DFT results

r2SCAN+rVV10 predicts that the reaction SiH2(g) + H* → SiH3* (insertion in a surface bond) at a surface Si atom on H-covered Si(111) (1.15 nm² cell) (remark: a structure isn't fully relaxed) has a ΔE_ZPE of the product state, referenced to the separated reactants of 0.15 eV.